First-principles data

Calculations on P on Si's site near the interface of Si4O5N2 on Si(001) (3.5 Å into the Si from interface 1) with HISS (remark: one site in one model; shallow levels aren't counted) yield a stable charge across the gap of Si of 1 e.